First-principles data

solid Zr2(acac)2(OiPr)6 (molecular crystal, space group P-1, 1 formula unit per primitive cell) was studied in rev-vdW-DF2 (remark: the volume may be wrong, to judge by measurements), where its ⟨Zr–O⟩ equals 2.108 Å, its mean bridged Zr-Zr distance equals 3.484 Å, its shortest intermolecular d(H···H) equals 2.15 Å, its shortest non-bonded C...H distance between molecules equals 2.88 Å and its shortest intermolecular d(C···C) equals 3.62 Å.